Calculated properties

gas-phase dissociative electron attachment e⁻ + SeMe(SMe) → Se(SMe)⁻ + CH3 by ωB97M-V//ωB97X-D3(BJ) (remark: not checked against measurements) → thermochemical threshold energy at 0 K 0.49 eV